First-principles data

Q: What does PBE give for substitutional indium on the molybdenum site in MoC (molybdenum monocarbide) in P6$_{3}$/mmc (1 in 18) (remark: doubtful: it includes the strain energy of another functional's geometry)?
A: The substitution energy E$_{sub}$ is 4.64 eV.

Task: estimate the PET-OMat-S (machine-learned potential) result for zinc-blende gallium antimonide in F$\bar{4}$3m.
Answer: Hill-averaged shear modulus G$_{H}$ 30.28 GPa, VRH Young's modulus 74.37 GPa, elastic stiffness coefficient c$_{11}$ 74.32 GPa, elastic stiffness coefficient c$_{12}$ 31.19 GPa, elastic stiffness coefficient c$_{44}$ 38.02 GPa and Poisson's ratio (Hill) 0.228
In the lab, it shows a shear modulus of 34 GPa (polycrystal, 298 K), a Young's modulus of 76 GPa (cubic, 298 K), a C11 of 88.49 GPa, a C12 of 40.4 GPa (cubic, 298 K), a C44 of 43.24 GPa (single crystal, 293 K, ultrasonic) and a Poisson's ratio of 0.31 (zincblende).